Computed values

At the GGA-PBEsol level, a 2-atom Cu cluster on Si(111), with one CH3 on each top Si atom (lowest form found, unreacted with the surface) (remark: the same calculation in r2SCAN+rVV10 missed its lab check; may include a change of the surface itself) shows a formation energy per atom relative to the bulk metal of 2.50 eV and an average energy per atom needed to remove all atoms of the cluster from the surface to vacuum as free atoms of 1.57 eV.